| formula | space group | case | method | remark | result |
|---|---|---|---|---|---|
| ordered Zr₀.₅Ti₀.₅Fe | P4/mmm, #123 | neutral Ti vacancy defect (v_{Ti}), 32 atoms per supercell | HISS | doubtful: the average over energy may be far from the value at the Fermi level itself, and can even change the other way | density of states within about 0.4 eV of the Fermi energy 0.265 states/eV per atom |
| SmCo₂Ge₂ | I4/mmm, #139 | - | MACE-MPA-0 (machine-learned potential) | - | V/N 16.3 A^3/atom |
| BeTlCl3 | C2/m | - | hybrid DFT (HSE06) | - | theoretical bandgap 5.23 eV |
| Cu₂GeS₃ | Imm2, #44 | Si on the Ge site (Si_{Ge}), substituted fraction x = 1/5 | DFT (r2SCAN) | - | lattice parameter along the a axis 3.730 Å; unit cell dimension b 11.07 Å; c-axis length 5.273 Å; mean dopant-site bond length (CN = 4) 2.174 Å; volume change per atom -0.889 % |